Calculated properties

Task: estimate the DFT-r2SCAN result for the Co2AuCu3Sn6(11-20) surface [P312, trigonal] (7.0 Å thick).
Answer: avg. NN distance r_NN 2.523 Å, film thickness (nucleus to nucleus) 5.605 Å and shortest nearest-neighbor distance 2.493 Å

Q: What does PET-MAD-S 1.6+D3(BJ) (machine-learned potential) give for HfSn3S5Se3 [Pm, monoclinic]?
A: The G_VRH is 20.49 GPa, the E_Hill is 51.60 GPa and the ν_VRH is 0.259.

Task: estimate the DFT-HSE06 result for the (11-20) surface of Cr2GaC [R-3m] (5.7 Å film).
Answer: density of states within about 0.2 eV of the Fermi energy 0.217 states/eV per atom, near-E_F spin polarization -11.32 % and maximum site-projected spin moment 2.686 μB

Measurements on GeTe (R3m) find an optical gap of 0.5 eV.
Q: What does DFT (LDA) give for GeTe [C2/m, monoclinic]?
A: The calculated VBM–CBM gap is 0.0 eV.